Calculated properties

crystal, space group, functional, density of states within about 0.4 eV of the Fermi energy [states/eV per atom]
TiAgAl2, P4/mmm, LDA, 0.531
Ca2Ga7Ge, P-4m2, r2SCAN+D3(BJ), 0.238